{"formula": "nitrogen vacancy near the Si3N4/Si(001) interface", "case": "site with 3 bonded Si neighbours, 0.5 Å into Si from interface 2", "xc": "HISS", "remark": "one site in one model; the carrier is trapped on other atoms nearby; its rebonding leaves an atom further out short of a bond; the same calculation in HSE06 missed its lab check", "defect level (+1/0) above E_V of silicon [eV]": 0.11}
{"formula": "clean α-Al2O3(1-102) surface", "case": "surface Al atom (bonded to 5 O, and to S of the adsorbate; level with the adsorbate-free surface's top heavy atom) beside reacted EtSH (split into C2H5S (on Al) and H (on O)), surface concentration Γ = 0.82 nm⁻²", "xc": "r²SCAN on r²SCAN+rVV10 geometries", "remark": "other products may be lower", "ground-state q_Bader(Al) [e]": 2.47, "final-state Bader charge of Al, including the core-hole charge [e]": 2.74}
{"formula": "gaseous AsCl2(NCO)", "case": "name: dichloro(isocyanato)arsine", "xc": "G0W0@ωB97X-D3(BJ)//ωB97X-D3(BJ)", "ionisation energy of occupied level 1, counted from the highest, degenerate levels grouped [eV]": 11.2, "ionisation energy of occupied level 2, counted from the highest, degenerate levels grouped [eV]": 11.5, "ionisation energy of occupied level 3, counted from the highest, degenerate levels grouped [eV]": 11.8, "ionisation energy of occupied level 4, counted from the highest, degenerate levels grouped [eV]": 11.9, "ionisation energy of occupied level 5, counted from the highest, degenerate levels grouped [eV]": 12.5, "ionisation energy of occupied level 6, counted from the highest, degenerate levels grouped [eV]": 13.0}
{"formula": "AlN", "case": "Hf_{Al}-S_{N} associate, charge +1, spin 1/2, about Cs symmetry, nucleus: Al with 3 N at 1.85 to 1.86 Å and 1 S at 2.21 Å, 3.75 Å from the atom with the most spin, mean of 2 alike", "xc": "DD-PBE0 on HSE06 geometries", "e²qQ/h of ²⁷Al [MHz]": 12.4, "N↑ − N↓ in the atom's Voronoi cell [electrons]": 0.008}